[PBEsol] Ti-site-substituted SrTiO₃ in the perovskite structure (7 Sn per 8 f.u.), a single unstressed quasi-random cell (remark: not checked against measurements): total energy minus the combined energy of 0.125 SrTiO₃ and 0.875 SrSnO₃, each in the perovskite structure = 21.5 meV per formula unit
[ωB97M-V/SMD//B3LYP-D4] the aqueous cleavage of the Si-N bond of Si(NH2)2F-NHSiH3 (a cluster model of silicon nitride) by H3PO4, 1 further explicit water, etchant at 1 mol/L, associative path (remark: this method missed its lab check; the change with temperature is unreliable; probably overstates the barrier, as another protonated group would leave first; ωB97M-V's Si-N barriers are far below those from measured etch rates): free energy of activation ΔG_act (80 °C, max. rise from reactants or any prior minimum) = 29.3 kJ/mol, log10 of the Eyring rate constant per bond (s⁻¹) at 80 °C and 1 M etchant = 8.5, free energy of activation ΔG_act (160 °C, max. rise from reactants or any prior minimum) = 37.6 kJ/mol, log10 of the Eyring rate constant per bond (s⁻¹) at 160 °C and 1 M etchant = 8.4
[DD-RSH-CAM] beta-silicon nitride [P6₃/m, No. 176], interstitial boron atom (Bᵢ) (remark: a lower state may be missing; this method missed its lab check): upper limit of the stable charge-state range = 3 e, lowest stable charge state = -3 e
[LAK on r2SCAN geometries] a-InGaZnO (In:Ga:Zn = 1:1:2), O atom (bonded to 2 In and 1 Ga; 3.55 Å from the defect) at interstitial H (charge -1; as H on metal; nearest metals Zn at 1.6 Å, Zn at 1.9 Å, Zn at 2.6 Å, Ga at 2.8 Å and Zn at 3.2 Å) (remark: such values missed their lab check; a learned potential made the glass; usually not the lowest form at this charge): electric quadrupole coupling constant C_Q of the O-17 nucleus = 5.24 MHz
[r2SCAN + Landauer transport] θ-CuAl₂(110)/O (27.8 nm⁻²)/θ-CuAl₂(110) junction with Al termination below and Al₂ termination above, written bottom/top, parallel close-packed rows (remark: this method missed its lab check on sharp joins of pure metals; an idealized interface; may not be converged; tunneling, so only an order of magnitude; a lower structure may exist): ASR (area-specific resistance) = 365 fΩ m², average reflection probability R = 99.7 %, Landauer conductance per unit area = 0.002730 ×10¹⁵ S/m²
[PBEsol] polar orthorhombic (Pca21) HfO₂ with Ba on 3.12% of the cation sites and compensating vacancies on 1.56% of the O sites, (111) film, in-plane biaxial strain -2%, a single quasi-random Hf₃₁BaO₆₃ configuration (remark: not checked against measurements): calculated energy gap (counting any defect levels) = 3.87 eV
[r2SCAN ΔSCF on HSE06 geometries] SiO2 on the polar faces of GaN, Si atom (bonded to 3 O at 1.64 to 1.65 Å and 1 Si at 2.42 Å; 1.4 Å from the defect's centre; 5.1 Å into the amorphous SiO2 from the interface at the Ga face (0001) of GaN) at an O vacancy (charge 0; 4.4 Å into the amorphous SiO2 from the interface at the Ga face (0001) of GaN) in a stack (remark: atoms' shifts narrowly missed their lab check; one small model of the interface; the frozen core made Si's shifts 12% too large in test molecules): defect-induced shift in the Si 2p binding energy of the same atom = -0.73 eV
[r2SCAN] P segregated at the Σ9 (114)[11̄0] symmetric tilt grain boundary in bcc Mo, substitutional at a Mo site 1.3 Å from the GB plane, one solute per 0.84 nm² (remark: this method missed its lab check): ΔE_seg (bulk Mo substitutional reference, negative = exothermic segregation) = -1.27 eV
[PW6B95-D3(BJ)//ωB97X-D3(BJ)] vapor-phase conversion of GeCl₄ and AlH₃ into GeHCl₃ and AlH₂Cl by exchange of ligands (remark: not checked against measurements; part of the path wasn't followed, so the barrier may be higher): relative enthalpy ΔH of the singlet TS at 298 K (separated reactants as zero) = -15.7 kJ/mol
[r2SCAN+rVV10 with HSE06 band edges] zinc-blende InP [F-43m], Ag on In's site, in the growth that favours it most, with chemical potentials relative to the elements of 0 eV for Ag and -0.65 eV for In (remark: not checked against measurements): formation energy at the VBM for charge state -2 = 3.38 eV
[HISS] H_i in a-In-Zn-O (In:Zn = 1:2), 156-atom supercell, sample 7, E_F at the CBM, referenced to ½H₂ (remark: a learned potential made the glass; not checked against measurements; includes a lasting rearrangement of the glass): formation energy E_f at the most favorable site for OH with two neighboring trapped electrons at charge -1 = -0.14 eV
[r2SCAN ΔSCF] glassy InGaZnO₄, O atom (neighbours Ga at 1.90 Å (which has 4 O), In at 2.13 Å (5 O), In at 2.14 Å (5 O); 2.67 Å from the defect) at an O vacancy (charge 0; the missing O was bonded to 1 In, 1 Ga and 1 Zn; nearest metals In at 1.8 Å, Zn at 1.9 Å, Ga at 2.3 Å, In at 2.9 Å and In at 3.5 Å) (remark: not checked against measurements; a learned potential made the glass): O 1s chemical shift in binding energy, referenced to the average of all O sites in the defect-free film = 0.29 eV
[rev-vdW-DF2//r2SCAN+rVV10] bare (101̄0) surface of wurtzite ZnO, ligand transfer O* + BBr3 → O-BBr2* + Br*, which hands Br to a top Zn atom (originally bonded to 3 O), 1.34 nm² surface cell (remark: not checked against measurements): ΔE_rxn (separated reactants → product) = -3.03 eV
[r2SCAN+rVV10] hydroxylated β-Ga2O3(010), with 5.8 terminal OH and 5.8 bridging OH per nm², band of the O-H stretch of hydrogen-bonded OH bonded to two Ga (the 2nd highest in wavenumber of 4 such; 2 modes per cell), 1.4 nm² cell: average bond length for the stretching mode = 0.990 Å, H···O hydrogen bond distance = 1.87 Å
[PBE0-D3(BJ)/SMD//B3LYP-D4] aqueous cleavage of the Si-N bond of Si(OH)3-NHSiH3 (a cluster model of silicon nitride) by water (helped by NH4⁺), 3 additional explicit H₂O, etchant at 1 mol L⁻¹, associative reaction path (remark: this method missed its lab check; ωB97M-V's Si-N barriers are far below those from measured etch rates): free energy of activation ΔG_act (25 °C, max. rise from reactants or any prior minimum) = 66.9 kJ/mol, log10 of the Eyring rate constant per bond (s⁻¹) at 25 °C and 1 M etchant = 1.1
[ωB97M-V//r2SCAN+rVV10] atomic S adsorbed on hydroxylated monoclinic HfO2(-111), with 2.3 terminal OH and 2.3 bridging OH per nm², areal density of adsorbates: 0.76 nm⁻² (remark: not checked against measurements; a bond of the surface opens): ΔE_ads (negative means binding) = -2.22 eV